hexagonal La₂O₃, complex of a H interstitial defect and Y incorporated on the La sublattice, charge 0, spin 1/2, about Cs symmetry, nucleus: La with 7 O at 2.35 to 2.74 Å, 4.81 Å from the atom with the most spin, mean of 2 alike; DD-PBE0 on HSE06 geometries (remark: this charge is never the stable one; the isotropic part lacks core polarization); isotropic HFCC for lanthanum-139: 22.6 MHz; axial component T of the ¹³⁹La A-tensor (A∥ = a_iso + 2T): 3.68 MHz